Computed values

[SevenNet-l3i5 (machine-learned potential)] ordered Ta₀.₅Nb₀.₅As₀.₅P₀.₅ (Pc), +1.5% biaxial (010) strain at constant perpendicular cell length: energy relative to the unstrained structure = 9.911 meV atom⁻¹, avg. in-plane stress (+ = tension) = 6.002 GPa
[HSEsol] Al₅P₂As₂Bi (R3m), -1% (0001) biaxial strain: energy relative to the unstrained structure = 2.457 meV atom⁻¹, avg. in-plane stress (+ = tension) = -1.627 GPa
[BEEF-vdW] BiSbV₂O₈ (P2), +3% (100) biaxial strain: energy relative to the unstrained structure = 2.709 meV atom⁻¹, avg. in-plane stress (+ = tension) = 1.106 GPa
[PBEsol] ordered CdSe₀.₅Te₀.₅ (R3m), -1% [0001] uniaxial strain: energy relative to the unstrained structure = 0.539 meV atom⁻¹, uniaxial stress (tension positive) = -0.535 GPa
[r2SCAN] Nowotny–Juza lithium zinc phosphide, -2% (111) biaxial strain: energy relative to the unstrained structure = 7.420 meV atom⁻¹, avg. in-plane stress (+ = tension) = -3.776 GPa
[LDA] chalcopyrite CdSnSb₂, +2.4% (100) biaxial strain: energy relative to the unstrained structure = 6.647 meV atom⁻¹, avg. in-plane stress (+ = tension) = 1.318 GPa
[r2SCAN] cubic calcium fluoride, applied [110]–[001] shear of +3.38%: energy relative to the unstrained structure = 1.684 meV atom⁻¹, shear stress σs = 1.187 GPa
[PET-MAD-S 1.6 (machine-learned potential)] Fr₂WOCl₅ (I4mm), +3% (001) biaxial strain: energy relative to the unstrained structure = 2.096 meV atom⁻¹, avg. in-plane stress (+ = tension) = 0.438 GPa
[GFN1-xTB (tight binding)] ordered In₀.₂Al₀.₈P (R3m), +1% biaxial (0001) strain at constant perpendicular cell length: energy relative to the unstrained structure = 2.256 meV atom⁻¹, avg. in-plane stress (+ = tension) = 1.572 GPa
[TM] NaBaSF (P4/nmm), +1.2% [001] uniaxial strain: energy relative to the unstrained structure = 0.318 meV atom⁻¹, uniaxial stress (tension positive) = 0.471 GPa
[MACE-MPA-0 (machine-learned potential)] InGa2AlSb4 (Amm2), -3% biaxial strain in the (100) plane, other dimensions held: energy relative to the unstrained structure = 21.44 meV atom⁻¹, avg. in-plane stress (+ = tension) = -3.891 GPa
[PBEsol] NaLi2AgI4 (I-42m), -3% uniaxial strain along [110]: energy relative to the unstrained structure = 0.893 meV atom⁻¹, uniaxial stress (tension positive) = -0.277 GPa
[PBEsol] Cu2HgSiSe4 (I-42m), -4.5% biaxial strain in the (001) plane: energy relative to the unstrained structure = 21.53 meV atom⁻¹, avg. in-plane stress (+ = tension) = -3.615 GPa
[r2SCAN] RbInSe (Cmcm), +2% [010] uniaxial strain: energy relative to the unstrained structure = 1.660 meV atom⁻¹, uniaxial stress (tension positive) = 0.758 GPa
[PET-OMAD-S (machine-learned potential)] Ca2Sn3O8 (C2/m), -1% uniaxial strain along [010]: energy relative to the unstrained structure = 0.701 meV atom⁻¹, uniaxial stress (tension positive) = -1.655 GPa
[r2SCAN+SOC] GaAl3P2Bi2 (R3m), +1.5% biaxial strain in the (0001) plane, other dimensions held: energy relative to the unstrained structure = 4.948 meV atom⁻¹, avg. in-plane stress (+ = tension) = 1.972 GPa
[PET-OMat-S (machine-learned potential)] Ge5C3 (Cm), +2% biaxial strain in the (001) plane, other dimensions held: energy relative to the unstrained structure = 8.984 meV atom⁻¹, avg. in-plane stress (+ = tension) = 4.688 GPa
[HSE06] hcp gold (P6₃/mmc), -0.5% [112̄0] uniaxial strain (remark: doubtful: the k-mesh, or the interpolation on it, may be too coarse): energy relative to the unstrained structure = -0.427 meV atom⁻¹, uniaxial stress (tension positive) = 0.621 GPa
[r2SCAN] Sc2AlN3 (P-3m1), +1.6% biaxial strain in the (0001) plane: energy relative to the unstrained structure = 8.469 meV atom⁻¹, avg. in-plane stress (+ = tension) = 8.302 GPa
[PBEsol] AlBN₂ (R3m), +1% (0001) biaxial strain: energy relative to the unstrained structure = 2.768 meV atom⁻¹, avg. in-plane stress (+ = tension) = 5.544 GPa
[r2SCAN-L] ordered Hf₀.₅Ti₁.₅SiC₃ (P3m1), +1.5% (0001) biaxial strain: energy relative to the unstrained structure = 5.630 meV atom⁻¹, avg. in-plane stress (+ = tension) = 4.751 GPa
[LAK] α-tin monosulfide, +2% (100) biaxial strain: energy relative to the unstrained structure = 4.221 meV atom⁻¹, avg. in-plane stress (+ = tension) = 1.092 GPa
[vdW-DF-cx] Ag₂CdI₄ (silver cadmium iodide) (I4̄2m), +2.4% (100) biaxial strain: energy relative to the unstrained structure = 1.782 meV atom⁻¹, avg. in-plane stress (+ = tension) = 0.320 GPa
[r2SCAN] ordered PbSnS₁.₅Se₀.₅ (R3̄m), -4.5% [0001] uniaxial strain: energy relative to the unstrained structure = 8.766 meV atom⁻¹, uniaxial stress (tension positive) = -2.236 GPa
[CHGNet 0.3.0 (machine-learned potential)] ordered Cd₀.₇₅Hg₀.₂₅SbAs (R3m), +1.5% (0001) biaxial strain (remark: doubtful: it relaxed to a cell whose proportions differ from the given one's by over 8%): energy relative to the unstrained structure = 0.489 meV atom⁻¹, avg. in-plane stress (+ = tension) = 0.210 GPa
[PBEsol] Pb₃SnS₄ (C2/m), +0.75% (001) biaxial strain: energy relative to the unstrained structure = 0.892 meV atom⁻¹, avg. in-plane stress (+ = tension) = 0.705 GPa
[r2SCAN] Rb₂K₂BeAsP (R3m), -3% strain along the [112̄0] axis, no transverse cell relaxation: energy relative to the unstrained structure = 3.116 meV atom⁻¹, uniaxial stress (tension positive) = -0.959 GPa
[SevenNet-l3i5 (machine-learned potential)] Ba₂Ag₂S₂Se (C2/m), +1.5% (001) biaxial strain: energy relative to the unstrained structure = 2.953 meV atom⁻¹, avg. in-plane stress (+ = tension) = 1.075 GPa
[PBEsol] GaAl2P2Sb (I-4m2), +3% biaxial strain in the (001) plane, other dimensions held: energy relative to the unstrained structure = 19.33 meV atom⁻¹, avg. in-plane stress (+ = tension) = 4.271 GPa
[PET-OMat-S+D3(BJ) (machine-learned potential)] BaAg2SnS2Se2 (C2), +2% biaxial strain in the (001) plane, other dimensions held: energy relative to the unstrained structure = 5.022 meV atom⁻¹, avg. in-plane stress (+ = tension) = 1.449 GPa
[MACE-MPA-0 (machine-learned potential)] ordered Ge₀.₇₅Si₀.₂₅ (R3m), +1% (0001) biaxial strain: energy relative to the unstrained structure = 2.301 meV atom⁻¹, avg. in-plane stress (+ = tension) = 1.608 GPa
[r2SCAN] Rb2SCl6 (Fm-3m), +1% uniaxial strain along [111], other dimensions held: energy relative to the unstrained structure = 0.238 meV atom⁻¹, uniaxial stress (tension positive) = 0.277 GPa